{"compound": "K3B2Ta2NbO12", "space_group": "Amm2", "method": "PBE0", "calculated lowest direct bandgap [eV]": 4.663}
{"compound": "Zn5S2Se2Te", "space_group": "I-4m2", "system": "+3% uniaxial strain along [001], other dimensions held", "method": "LDA", "calculated lowest direct bandgap [eV]": 0.893}
{"compound": "beta-silicon(IV) bromide", "method": "PBE0@PBE", "calculated lowest direct bandgap [eV]": 6.231}
{"compound": "CaSrSn2O6", "space_group": "I-42m, tetragonal", "method": "PBE", "calculated lowest direct bandgap [eV]": 1.803}